Simulation summary

Ru5Pt (space group P-6m2) was studied in DFT (PBEsol), where its bulk modulus equals 335 GPa.

Within DFT (PBEsol), MoPt2 (space group Immm) is found to have a density of states within about 0.2 eV of the Fermi level of 0.643 states/eV per atom and a mean Fermi velocity of 5.094 10⁵ m/s.

C3NbTaTi (space group P3m1) was studied in DFT (PBEsol), where its lattice constant a equals 3.115 Å, its lattice constant c equals 7.602 Å, its density equals 9.298 g/cm³ and its mean distance to the nearest neighbour equals 2.190 Å.

Within DFT (PBEsol), a free-standing 2D crystal of ordered AlTe0.5Se0.5 (under an in-plane biaxial strain of +2%) (remark: doubtful) is found to have an electron affinity of 3.83 eV.